First-principles data

According to r2SCAN, PdRuO4 [Cmmm, orthorhombic] has an ε″ (interband, 3 eV) of 9.0 and an ε″ (interband, 5 eV) of 7.0.
According to r2SCAN+U, MgV2O4 [P1, triclinic] has a m_e* at 5° from b of 2.0 m_0 and a m_n* at 5° to the bc-plane normal of 7.1 m_0.
According to r2SCAN, Sc2RhGe2 [P4/mbm] has a Re(ε) at 633 nm of 11 and an imaginary dielectric function ε_2(633 nm) of 16.
At the r2SCAN level, Cu2Au5Ga [I4/mmm] shows a DOS at E_F with SOC of 0.32 per eV per atom.
According to r2SCAN shifted to the HSE06 gap, Li3BiO3 [P-1] has an optical absorption edge at 1 μm⁻¹ (direct transitions only) of 3.85 eV, a computed energy difference ΔE (absorption onset minus band gap) of 0.44 eV, an optical absorption edge at 10 μm⁻¹ (direct transitions only) of 4.46 eV, a 589 nm absorption coefficient due to k-conserving transitions of 0.00 per μm and an ideal solar cell efficiency for a 0.5 μm thick absorber with direct absorption only of 0.5 %.
At the r2SCAN+rVV10 level, NiPtBi [P-3m1] shows a bandwidth of hyperbolic dispersion of 0.00 eV and a mean imaginary dielectric constant ε₂ due to interband transitions at wavelengths of 800 to 2500 nm of 51.
According to r2SCAN+rVV10, C20H36BrCuN4 [I-4m2, tetragonal] has a N 2p electron count per atom (filled states) of 3.3, a nitrogen 2p band centre (filled states only, valence band top at zero) of -5.77 eV, a H 1s electron count per atom (filled states) of 0.6, a hydrogen 1s band centre (filled states only, valence band top at zero) of -5.08 eV, a Cu 3d electron count per atom (filled states) of 9.5 and a copper 3d band centre (filled states only, valence band top at zero) of -2.33 eV.
According to r2SCAN, AgAl4 [I4/m] has a volume-normalized absorption cross section of a small nanosphere in water (400–700 nm) of 6.2 μm²/μm³ and a volume-normalized absorption cross section of a small nanosphere in water (700–1350 nm) of 1.5 μm²/μm³.
According to r2SCAN, Fe8Co2Si [C2/m, monoclinic] has a volume of 11 A^3/atom.
At the r2SCAN+rVV10 level, Sn3Se2S2 [C2/m, monoclinic] shows an elastic tensor component C11 of 33.1 GPa, an elastic tensor component C12 of 16.3 GPa, an elastic tensor component C13 of 5.7 GPa, an elastic tensor component C22 of 70.0 GPa, an elastic tensor component C23 of 17.6 GPa and an elastic tensor component C33 of 41.4 GPa.
According to r2SCAN+U, ordered Sr0.5Ca3.5Mn3TiO10 [P1, triclinic] has a Mn 3d electron count per atom (filled states) of 5.0, a centroid of the occupied Mn 3d PDOS (E_F = 0) of -4.32 eV, a Ti 3d electron count per atom (filled states) of 2.1, a centroid of the occupied Ti 3d PDOS (E_F = 0) of -5.29 eV, an O 2p electron count per atom (filled states) of 5.2 and a centroid of the occupied O 2p PDOS (E_F = 0) of -4.22 eV.
At the r2SCAN level, BaAg3In3 [Pmmn, orthorhombic] shows a Re(ε) at 633 nm of -9.0 and an imaginary dielectric function ε_2(633 nm) of 14.
According to r2SCAN, MoNi3Zn2 [P4/mmm, tetragonal] has a NN Ni–Zn separation of 2.49 Å and a NN Mo–Ni separation of 2.62 Å.
At the r2SCAN+rVV10 level, Na4SnSe4 [P-42_1c, tetragonal] shows a main component V_zz of the EFG tensor at Na of -0.72 ×10²¹ V/m², a η of the EFG at Na of 0.72, an abs(C_Q) for Na of 1.81 MHz, a highest Na NQR frequency of 0.977 MHz, a main component V_zz of the EFG tensor at Sn of 2.66 ×10²¹ V/m² and a η of the EFG at Sn of 0.00.
At the r2SCAN level, CaGa4 [C2/m, monoclinic] shows a perceptual lightness L* of 82, an a* value of 0.00, a CIE 1976 b* coordinate of -4 and a CIELAB chroma of 4.
According to r2SCAN, TlCaBiO4 [Imma, orthorhombic] has a hole effective mass along the c axis of 2.0 m_0, a hole effective mass along [010] of 4.1 m_0 and a hole eff. mass (a direction) of 5.9 m_0.